formula  symmetry  system  functional  surface energy γ [J m-2]
InSn$_2$As  Pmmn  (101) surface plane  r2SCAN+rVV10  0.7
BaCuNbS$_4$  I$\bar{4}$  (100) surface plane  r2SCAN meta-GGA  0.2
MnCo2As  I-4  (110) surface  r2SCAN meta-GGA  0.9
Cs$_4$VS$_4$  P4$_2$/nmc  (210) surface plane  r2SCAN+rVV10  0.2